Compound	Space group	System	Method	Remark	Result
CaF6In	-	(001) film, thickness ~13 Å, Br replacing the outermost F atoms	SG4	-	work function 7.57 eV
plutonium trichloride	-	sheet	DFT (PBEsol)	-	calculated E_gap (HOMO-LUMO) 0.000 eV
(010) ClH2HoO2 surface	P2_1/m, no. 11	3.6 Å thick layer	HLE17	-	E_vac − E_CBM 7.33 eV
(110) CsCl-type thorium monoantimonide surface	-	10.8 Å thick layer	HSE06 hybrid DFT	-	work function 3.61 eV
NbRh	Pmma, no. 51	Ti-on-Nb substitution (TiNb) (site 2 of 2), 1 out of 12	SCAN+rVV10	doubtful: it includes the strain energy of another functional's geometry	substitution energy -0.84 eV
FeB-type zirconium monogermanide	-	Si-on-Ge substitution (SiGe), 1 out of 16	r2SCAN meta-GGA	-	lattice parameter a 7.105 angstrom; lattice parameter b 3.899 angstrom; unit-cell edge length c 5.407 angstrom; avg. dopant–NN distance (9 neighbors) 2.761 angstrom; volume change per atom -0.412 %
Br3LiPb	P2_1/m, no. 11	-	HSE06 hybrid DFT	-	calculated widest DOS gap near the Fermi level E_F 3.922 eV; calculated E_gap (HOMO-LUMO) 3.922 eV
AgRh5Se8	I-4m2, no. 119	neutral missing Rh atom (VRh) (4-fold site), supercell of 28 atoms	rev-vdW-DF2	-	density of states N(E) averaged over approximately E_F ± 0.4 eV 0.579 states/eV per atom
Zr4TiN5	I4/m	-	HSE06 hybrid DFT	doubtful: it includes the strain energy of another functional's geometry	formation energy -1.80 eV atom⁻¹
InAl4P4As	Imm2	-	HSEsol+SOC	doubtful	CBM effective mass 0.37 m0
La2O6W	P2_1/c, no. 14	Cl-on-O substitution (ClO) (site 2 of 3), dopant: Cl, 4.17%	AM05	doubtful: differences from other cells or methods may come from unequal k-meshes, smearings or other settings	maximum local spin moment 0.507 μB
Al2AsSb	Cm, no. 8	Se-on-Sb substitution (SeSb) (site 1 of 3), 1 out of 8	r2SCAN meta-GGA	-	substitution energy -1.36 eV
NbRhAu	I4mm	-	AM05	-	density of states N(E) averaged over approximately E_F ± 0.4 eV 0.629 states/eV per atom
Pb2STe	P-1, no. 2	neutral Te antisite on the Pb site (TePb) (next to 2 S and 4 Te), 32-atom supercell, elemental reference states	r2SCAN meta-GGA	-	defect formation energy 1.69 eV
Bi3CoLa9Ni2	P-3m1, no. 164	-	MACE-MPA-0 (machine-learned potential)	-	highest zone-center phonon frequency of the computed cell 153.6 1/cm
Hg2ZnSTe2	P3m1	-	r2SCAN meta-GGA	-	atomic volume 29.9 A^3/atom